Calculated properties

initially bare Cu(100), then modified (added Cl: 1.0 per nm²), recoil ejection of CuCl from the surface, kick along the outward normal to the group CuCl as a whole with ligands that it shared with its neighbours, which has 8 Cu-Cu and 3 Cl-Cu bonds to the surface and whose Cu lies 1.67 Å below the highest atom, 1.01 nm² cell at 0 K, one trajectory after a recoil of 5.193 eV | r²SCAN molecular dynamics | rise of the CuCl (at 186.65 fs): 3.51 Å
cleavage of the Ta–O bond by aqueous F⁻ in the TaO(OH)2-OTaO(OH)2 cluster model of Ta2O5, 1 extra explicit water, etchant concentration 1 mol dm⁻³, route on which the metal binds the new group first | ωB97M-V/C-PCM//B3LYP-D4 (remark: this method missed its lab check; the change with temperature is unreliable; the metal has fewer neighbors than in many solids, so may react far more easily than its film; the metal may hold too few waters; with so few waters the barrier may be far off; ωB97M-V's barriers on metals are below measured ones; forms with a further bridge, which can be much lower, were left out) | log10 of the Eyring rate per bond in s⁻¹ (80 °C, 1 mol/L of etchant): 3.2
a-In–Ga–Zn–O with cation ratio In:Ga:Zn = 5:1:6, In atom (neighbours O at 2.13, 2.13, 2.16, 2.19, 2.23 and 2.24 Å; nearest metal Zn at 2.95 Å), defect-free, melt-quenched sample 6 | LAK ΔSCF on r²SCAN geometries (remark: not checked against measurements; a learned potential made the glass) | core-level In 3d binding-energy shift (relative to its element's mean in the defect-free film): -0.34 eV
amorphous Ga-Zn oxide (Ga:Zn = 1:2), Zn atom (neighbours O at 1.93, 1.93 and 1.99 Å; H at 1.70 Å; nearest metal Ga at 2.95 Å; 1.7 Å from the defect) at interstitial H (charge -1; as H on metal; nearest metals Zn at 1.7 Å, Ga at 1.7 Å, Ga at 2.7 Å, Zn at 2.8 Å and Zn at 3.1 Å) | DFT-r2SCAN (remark: such values missed their lab check; a learned potential made the glass; usually not the lowest form at this charge) | quadrupole coupling C_Q of ⁶⁷Zn: 15.4 MHz | field-gradient asymmetry η: 0.64
amorphous InZnO_x (In/Zn = 1/5), Zn atom (bonded to 4 O; 2.85 Å from the defect) at interstitial H (charge -1; as H on metal; nearest metals Zn at 1.7 Å, In at 1.9 Å, In at 2.8 Å, Zn at 2.8 Å and Zn at 2.9 Å) | LAK on r²SCAN geometries (remark: such values missed their lab check; a learned potential made the glass; usually not the lowest form at this charge) | quadrupole coupling C_Q of ⁶⁷Zn: -20.2 MHz
bimolecular gas-phase exchange MoO(CH3)Cl3 + Al(CH3)3 → MoO(CH3)2Cl2 + Al(CH3)2Cl | ωB97X-D3(BJ) | activation entropy at 298 K and 1 bar (from separated reactants, singlet path): -205.1 J/(mol K) | zero-point contribution to the activation enthalpy (from separated reactants, singlet path): 8.8 kJ/mol
the reaction SiBr2I* → SiBr2* + I* on Sc/Si-terminated ScSi(010) (axes c < a < b) | RPBE//rev-vdW-DF2 (remark: not checked against measurements) | reaction energy (each species adsorbed separately): -1.28 eV
amorphous SiO2 (low density), one NO molecule, most stable site in a single supercell, center 3.03 Å from the nearest unperturbed host atom, shortest guest–host distance d(N–O) = 2.90 Å | r²SCAN+rVV10 (remark: not checked against measurements; the glass is a bond-switching model; the search can miss sites where the gas takes an electron or reacts) | solution energy (from the free gas, negative if bound): -0.32 eV | zero-point correction to the solution energy: 0.03 eV
gaseous GeCl3(OSiMe3), name: trichloro(trimethylsiloxy)germane | binary-encounter-Bethe (BEB) theory on Hartree-Fock orbitals with an ωB97M-V threshold (remark: this method missed its lab check) | peak total electron-impact ionization cross section: 24.0 Å²
NH2NH adsorbed on Mo(110) already carrying 6.2 I adatoms per square nanometre, in-plane cell area 1.12 nm² | RPBE//rev-vdW-DF2 (remark: the same calculation in rev-vdW-DF2 missed its lab check on clean surfaces) | formation energy (against NH3(g) and H2(g)): 1.61 eV | change in adsorption energy from the clean surface (positive if weaker): 1.05 eV
Si, platinum at a substitutional site neighboring carbon at an interstitial site (Pt_{Si}–C_{i}), total magnetic moment 0 μB for q = 0 and 1 μB for q = -1, metastable configuration at q = 0 | DFT-HSE06 (remark: the same atoms are lower as another defect; a lower electronic state was found; the carrier changes its orbital on the way; such barriers missed their lab check, and real ones can be far lower) | Marcus capture barrier (electron capture at charge 0): 0.09 eV | Marcus capture barrier (hole capture at charge -1): 0.01 eV
Ga2O3 in the amorphous state, O atom (neighbours Ga at 1.87 Å (which has 4 O), Ga at 1.91 Å (4 O), Ga at 1.92 Å (3 O); 3.22 Å from the defect) at an O vacancy (charge 0; the missing O was bonded to 3 Ga; nearest metals Ga at 1.4 Å, Ga at 1.7 Å, Ga at 2.5 Å, Ga at 3.3 Å and Ga at 3.4 Å) | HSE06 on r²SCAN geometries (remark: such values missed their lab check; a learned potential made the glass) | quadrupole coupling C_Q of ¹⁷O: 4.79 MHz | field-gradient asymmetry η: 0.74
amorphous GaZnO_x (Ga/Zn = 1/5), O atom (bonded to 4 Zn; 2.91 Å from the defect) at an O vacancy holding one H (charge -1; as H on metal; the missing O was bonded to 4 Zn; nearest metals Zn at 1.6 Å, Zn at 1.7 Å, Zn at 1.7 Å, Zn at 2.2 Å and Zn at 3.5 Å) | HSE06 on r²SCAN geometries (remark: such values missed their lab check; a learned potential made the glass; metals trap two of the electrons, and in HSE06 such forms are almost never as stable as charge +1) | quadrupole coupling C_Q of ¹⁷O: -2.06 MHz
clean Ge(001)-(2×1) surface, reaction P(SiH3)3(g) → P(SiH3)2* + SiH3* (dissociative adsorption; the two halves go to facing atoms of two dimer rows) at whichever two nearby dimer atoms give the lowest path (bare Ge and bare Ge), A = 2.56 nm² per surface cell | r²SCAN+rVV10 (remark: not checked against measurements) | adsorption energy before reaction (negative if bound): -1.45 eV | reaction energy (from the separated reactants to the product): -1.56 eV | reaction energy (from the separated reactants to the product, at the best site found): -2.17 eV
Si on C's site near the interface of nitrided SiO2 on the polar faces of 4H-SiC, 0.4 Å into the 4H-SiC from interface 2, the C face, (000-1), of 4H-SiC against nitrided SiO2, at a site bonded to 1 O + 3 Si, Fermi level at the VBM of 4H-SiC, against Si and graphite | HISS (remark: one site in one model; not checked against measurements) | formation energy (charge +1): -0.14 eV | formation energy (charge 0): 0.06 eV
gas-phase ligand metathesis Hf(N(CH3)2)4 + BCl3 ⟶ Hf(N(CH3)2)3Cl + BCl2N(CH3)2 | PBE0-D3(BJ)//ωB97X-D3(BJ) (remark: not checked against measurements) | reaction enthalpy at 298 K: -183.0 kJ/mol
Cl on O's site in amorphous In-Ga-Zn oxide (In:Ga:Zn = 1:1:2), at an O site originally bonded to Zn at 1.97 Å, In at 2.12 Å, In at 2.17 Å, In at 2.30 Å | HISS (remark: a learned potential made the glass; not checked against measurements; one site in one model; includes a lasting rearrangement of the glass) | Fermi level, counted upwards from the conduction band minimum, at which the ion takes two electrons and parts into a neutral O vacancy and a distant ion (charge +1): -0.06 eV
gaseous WMe, name: methyltungsten | binary-encounter-Bethe (BEB) theory on G0W0 levels//ωB97X-D3(BJ) (remark: not checked against measurements) | total electron-impact ionization cross section at 50 eV: 11.2 Å² | total electron-impact ionization cross section at 70 eV: 11.2 Å² | total electron-impact ionization cross section at 100 eV: 10.5 Å² | total electron-impact ionization cross section at 200 eV: 7.95 Å² | total electron-impact ionization cross section at 500 eV: 4.53 Å² | total electron-impact ionization cross section at 1000 eV: 2.71 Å²
the aqueous cleavage of the Sc-O bond of Sc(OH)2(H2O)-OSi(OH)3 (a cluster model of a silicate of Sc) by F⁻, 3 further explicit waters, etchant at 1 mol/L, a path on which the metal first binds the new group | r²SCAN-D4/SMD//B3LYP-D4 (remark: this method missed its lab check; includes the metal's uptake of water; the metal may hold too few waters; forms with a further bridge, which can be much lower, were left out) | Gibbs energy of the product complex relative to the separated reactants (25 °C): -55.0 kJ/mol
h-BN (P63/mmc), Al on B's site next to B on N's site, at the measured lattice, charge -1, spin 1/2, about Cs symmetry, nucleus: N with 3 B at 1.43 to 1.47 Å, 2.51 Å from the atom with the most spin, mean of 2 alike | r²SCAN on HSE06 geometries | quadrupole coupling eQVzz/h of ¹⁴N: 0.52 MHz | net spin on the atom (in its Voronoi cell): 0.037 electrons
MoI4 + H2 → MoH2I4 (gas phase, oxidative addition) | PW6B95-D3(BJ)//ωB97X-D3(BJ) (remark: the same calculation in ωB97M-V missed its lab check on transition metals' reaction enthalpies) | reaction enthalpy at 298 K: 108.5 kJ/mol
TaF5* + H* → TaF4* + HF* on Al-terminated Al3Ta(110) with a H precoverage of 17.2 per nm², in-plane cell area 1.4 nm² | harmonic transition-state theory on RPBE//rev-vdW-DF2 (remark: the surface itself rearranges; the barrier may be too high, as the path starts above the reactants' lowest state; the layer rearranges into a higher form than its reference, and a lower one may exist; the search may have missed a lower arrangement of the layer; may include a further rebuilding of the surface; only an estimate, as no saddle converged; may be too fast, as any rise to the separated fragments isn't counted) | log10 of the forward rate constant in s⁻¹ (200 °C, per site at unit coverages): -34.6 | log10 of the forward rate constant in s⁻¹ (300 °C, per site at unit coverages): -26.5 | log10 of the forward rate constant in s⁻¹ (400 °C, per site at unit coverages): -20.8
a-InGaZnO4 (cooling rate 3 K/ps), O atom (bonded to 2 In, 1 Ga and 1 Zn; 3.07 Å from the defect) at an O vacancy with one H 2.1 Å away (charge -1; as H on metal; the missing O was bonded to 2 In, 1 Ga and 1 Zn; the metals nearest to the vacant site are In at 1.3 Å, In at 2.1 Å, Ga at 2.3 Å, Zn at 2.7 Å and Ga at 3.4 Å) | DFT-r2SCAN (remark: such values missed their lab check; a learned potential made the glass; metals trap two of the electrons, and in HSE06 such forms are almost never as stable as charge +1) | quadrupole coupling C_Q of ¹⁷O: -2.94 MHz | field-gradient asymmetry η: 0.84
GaAs, chlorine at an interstitial site (Cl_{i}), at the energy minimum of the migration path | DFT-r2SCAN (remark: this method missed its lab check) | isotropic principal value of the elastic dipole (positive if it expands the crystal) (charge -1, Fermi level at the valence band top): 11.9 eV